B diffusion along the Σ17 (530)[001] symmetric tilt grain boundary in bcc Mo was studied in r2SCAN (remark: this method missed its lab check), where its E_seg relative to the most stable bulk Mo site (negative = bound) equals -3.23 eV.